Calculated properties

1. FeAuSb₄(001) (space group P2₁/c, #14), 12.9 Å film: PBEsol density of electronic states g(E) within roughly 0.2 eV on either side of the Fermi level 0.482 states/eV per atom